DFT results

r²SCAN run on CuLaPt₂Zn₂ (space group #66) finished: DOS near EF (about ±0.4 eV) = 0.407 states/eV per atom, frequency of the highest optical mode at Γ in the computed cell = 264.8 cm⁻¹
r²SCAN+D3(BJ) run on Ge₂SSeTe₂ (space group #156) finished: DOS near EF (about ±0.4 eV) = 0.464 states/eV per atom
WC run on AsCo₄La₂Sb₃ (space group #38) finished: DOS near EF (about ±0.4 eV) = 0.750 states/eV per atom, electron spin polarization in an energy window around EF = -34.53 %, maximum spin magnetic moment on a single atom = 0.866 Bohr magnetons
r²SCAN run on Ag3PtCu2Al2 (space group Fmmm) finished: DOS near EF (about ±0.4 eV) = 0.313 states/eV per atom, frequency of the highest optical mode at Γ in the computed cell = 272.8 cm⁻¹
r²SCAN run on CHfZr₅ (space group #8) finished: DOS near EF (about ±0.4 eV) = 0.863 states/eV per atom, frequency of the highest optical mode at Γ in the computed cell = 546.0 cm⁻¹, Hf₆C–Zr₆C mixing energy (P-31m endmembers as reference) = 1.379 meV/atom
HSE06 run on Mg2CoZn3 (space group R-3m) finished: DOS near EF (about ±0.4 eV) = 0.391 states/eV per atom, Voigt–Reuss–Hill shear modulus = 53.83 GPa, VRH Young's modulus = 134.1 GPa, C11 = 151.7 GPa, C12 = 58.87 GPa, C13 = 45.57 GPa
WC run on AlHf₂ (space group #38) finished: DOS near EF (about ±0.4 eV) = 0.699 states/eV per atom
HSE06 run on GaInV₁₀ (space group #12), -1% isotropic strain within the (100) plane finished: DOS near EF (about ±0.4 eV) = 0.539 states/eV per atom, total energy per atom referenced to zero strain = 2.960 meV/atom, average of the two in-plane principal stresses (tension taken as positive) = -3.538 GPa
LDA run on Co₃MnNi (space group #8) (remark: doubtful) finished: DOS near EF (about ±0.4 eV) = 1.551 states/eV per atom, electron spin polarization in an energy window around EF = -21.35 %, maximum spin magnetic moment on a single atom = 1.207 Bohr magnetons
N12 run on hexagonal NV₂ finished: DOS near EF (about ±0.4 eV) = 0.644 states/eV per atom
AM05 run on Ni₈PdPt (space group #83) finished: DOS near EF (about ±0.4 eV) = 1.528 states/eV per atom, electron spin polarization in an energy window around EF = -62.50 %, maximum spin magnetic moment on a single atom = 0.676 Bohr magnetons
WC run on BiTi₂V (space group #123) finished: DOS near EF (about ±0.4 eV) = 0.973 states/eV per atom
r²SCAN run on Hf₆SSe₅ (space group #189) finished: DOS near EF (about ±0.4 eV) = 0.301 states/eV per atom, frequency of the highest optical mode at Γ in the computed cell = 292.4 cm⁻¹, HfSe–HfS mixing energy (P63/mmc endmembers as reference) = 8.705 meV/atom
r²SCAN+SOC run on CuIr₂Sn₂ (space group #12) finished: DOS near EF (about ±0.4 eV) = 0.489 states/eV per atom
HISS run on Ag₂C (space group #225) finished: DOS near EF (about ±0.4 eV) = 0.438 states/eV per atom
HSE06 run on Al₃Ni₂Ta (space group #123) finished: DOS near EF (about ±0.4 eV) = 0.281 states/eV per atom
r²SCAN+rVV10 run on Al₂C₄Mo₅Ti (space group #156), lattice fixed to that of TiNb₅Al₂C₄ finished: DOS near EF (about ±0.4 eV) = 0.686 states/eV per atom
r²SCAN-L run on MoN₂Zr (space group #174) finished: DOS near EF (about ±0.4 eV) = 0.217 states/eV per atom
PBEsol+SOC run on Hf3ZrS5Te3 (space group P3m1) finished: DOS near EF (about ±0.4 eV) = 0.284 states/eV per atom
r²SCAN run on Al₂CaNi₂Pt (space group #65) finished: DOS near EF (about ±0.4 eV) = 0.381 states/eV per atom, frequency of the highest optical mode at Γ in the computed cell = 385.8 cm⁻¹, CaNi₃Al₂–CaPt₃Al₂ mixing energy (P6/mmm endmembers as reference) = -44.36 meV/atom
HISS run on AsAu₂Ca₂P (space group #8) finished: DOS near EF (about ±0.4 eV) = 0.152 states/eV per atom, CaAuAs–CaAuP mixing energy (P-6m2 endmembers as reference) = -0.019 meV/atom
r²SCAN run on CoRuY₄ (space group #97) finished: DOS near EF (about ±0.4 eV) = 0.971 states/eV per atom
HSE06 run on ZrTiNi4Si4 (space group Cmmm) finished: DOS near EF (about ±0.4 eV) = 0.444 states/eV per atom, Voigt–Reuss–Hill shear modulus = 79.06 GPa, VRH Young's modulus = 207.4 GPa, frequency of the highest optical mode at Γ in the computed cell = 520.7 cm⁻¹, ZrNi₂Si₂–TiNi₂Si₂ mixing energy (I4/mmm endmembers as reference) = 11.74 meV/atom, VRH Poisson's ratio = 0.311
HSEsol+SOC run on GeInLaY (space group #38) finished: DOS near EF (about ±0.4 eV) = 0.575 states/eV per atom
r²SCAN+SOC run on HfPtZn (space group #11) finished: DOS near EF (about ±0.4 eV) = 0.385 states/eV per atom
r²SCAN run on MoNbTaW (space group #139) finished: DOS near EF (about ±0.4 eV) = 0.716 states/eV per atom, frequency of the highest optical mode at Γ in the computed cell = 248.4 cm⁻¹, Ta₂WMo–Nb₂WMo mixing energy (P4/mmm endmembers as reference) = -0.428 meV/atom
r²SCAN run on Ag₃AlSn₂Sr₆ (space group #5), +2% strain applied along the [001] axis finished: DOS near EF (about ±0.4 eV) = 0.674 states/eV per atom, total energy per atom referenced to zero strain = 1.784 meV/atom, uniaxial stress (tension positive) = 0.710 GPa
LAK run on NbSi₂ (space group #11) finished: DOS near EF (about ±0.4 eV) = 0.350 states/eV per atom
HISS run on AuV₂ (space group #2) finished: DOS near EF (about ±0.4 eV) = 0.527 states/eV per atom
r²SCAN+rVV10 run on Hg7Se5Te2 (space group R-3m) (remark: doubtful) finished: DOS near EF (about ±0.4 eV) = 0.385 states/eV per atom
r²SCAN+D3(BJ) run on TiMo3S6Te2 (space group P3m1), +3% biaxial strain in the (0001) plane, other dimensions held finished: DOS near EF (about ±0.4 eV) = 0.221 states/eV per atom, total energy per atom referenced to zero strain = 24.79 meV/atom, average of the two in-plane principal stresses (tension taken as positive) = 6.226 GPa
N12 run on Au₄MgSn (space group #216) finished: DOS near EF (about ±0.4 eV) = 0.356 states/eV per atom